Task: estimate the HSE03 result for MgCd2ZnS4 (R3m) (remark: without LO-TO splitting).
Answer: highest zone-center phonon 374 cm-1

Q: What does PET-OMat-S (machine-learned potential) give for ZnIn2 (I4/mcm) (remark: without LO-TO splitting)?
A: The highest zone-center phonon is 157 cm-1.

Task: estimate the r²SCAN result for half-Heusler ZrRhBi (remark: without LO-TO splitting).
Answer: highest zone-center phonon 192 cm-1

Task: estimate the HISS+SOC result for CsNaOsO4 (I-4) (remark: without LO-TO splitting).
Answer: highest zone-center phonon 960 cm-1

Q: What does r²SCAN give for Ti2Nb5 (R-3m) (remark: without LO-TO splitting)?
A: The highest zone-center phonon is 227 cm-1.

Task: estimate the WC result for LiK2BiCl6 (R3) (remark: without LO-TO splitting).
Answer: highest zone-center phonon 263 cm-1

Task: estimate the r²SCAN result for AlB2P3 (P3m1) (ε_[0001] = +0.75%, uniaxial) (remark: without LO-TO splitting).
Answer: highest zone-center phonon 752 cm-1

Q: What does HSE06 give for MgZnSi (P-62m) (remark: without LO-TO splitting)?
A: The highest zone-center phonon is 267 cm-1.

Task: estimate the optB88-vdW result for Rb2LiIrI6 (P-3m1) (at a pressure of 4 GPa) (remark: without LO-TO splitting).
Answer: highest zone-center phonon 316 cm-1

Q: What does r²SCAN give for A15 V3Sb (Pm-3n) (remark: doubtful; without LO-TO splitting)?
A: The highest zone-center phonon is 278 cm-1.

Q: What does PET-OMat-S (machine-learned potential) give for CsKLiBi (R3m) (remark: without LO-TO splitting)?
A: The highest zone-center phonon is 222 cm-1.

Q: What does PET-OMat-S (machine-learned potential) give for Na2InGaTe4 (I-42m) (remark: without LO-TO splitting)?
A: The highest zone-center phonon is 206 cm-1.

Q: What does SevenNet-0 (machine-learned potential) give for Y2Rh (R-3m) (same cell size and shape as La2Rh) (remark: without LO-TO splitting)?
A: The highest zone-center phonon is 147 cm-1.

Q: What does LDA give for Hg7Sn (Fm-3m) (remark: without LO-TO splitting)?
A: The highest zone-center phonon is 105 cm-1.

Q: What does SevenNet-l3i5 (machine-learned potential) give for Pb2Sn2HgTe5 (Cm) (remark: without LO-TO splitting)?
A: The highest zone-center phonon is 147 cm-1.

Q: What does MEAM (force field) give for L12 FePd3 ((110) biaxial strain, ε_∥ = +4.5%, ε_⊥ = 0) (remark: without LO-TO splitting)?
A: The highest zone-center phonon is 154 cm-1.

Q: What does vdW-DF2 give for PbRuTeO6 (P312) (at a pressure of 5 GPa) (remark: without LO-TO splitting)?
A: The highest zone-center phonon is 609 cm-1.

Task: estimate the r²SCAN result for Ga2CO (R-3m) (on the lattice of Al2CO) (remark: without LO-TO splitting).
Answer: highest zone-center phonon 766 cm-1

Q: What does PBEsol give for SrPbP (P4/nmm) (at a pressure of 4.5 GPa) (remark: without LO-TO splitting)?
A: The highest zone-center phonon is 341 cm-1.

Q: What does PBEsol give for ZrRhNiZn (F-43m) (remark: without LO-TO splitting)?
A: The highest zone-center phonon is 213 cm-1.

Q: What does HSE06 give for WGa2 (Cmcm) (same cell size and shape as WAl2) (remark: without LO-TO splitting)?
A: The highest zone-center phonon is 275 cm-1.

Task: estimate the PET-MAD-S 1.6 (machine-learned potential) result for ZrAl2Si2 (P-3m1) (remark: without LO-TO splitting).
Answer: highest zone-center phonon 386 cm-1

Q: What does HSE06 give for Y2NiZnC (P4/mmm) (remark: without LO-TO splitting)?
A: The highest zone-center phonon is 706 cm-1.

Task: estimate the PET-OMat-S+D3(BJ) (machine-learned potential) result for CuSiO3 (Pmma) (+3% [010] uniaxial strain, lateral dimensions fixed) (remark: not the ground state; without LO-TO splitting).
Answer: highest zone-center phonon 955 cm-1